First-principles data

With TM, we obtain for BaSrFe4Se8 (barium strontium iron selenide) [P4/m] (remark: not the ground state; doubtful: it includes the strain energy of another functional's geometry) an enthalpy of mixing ΔH_mix from the I4/m end members BaFe2Se4 and SrFe2Se4 of -21.91 meV per atom.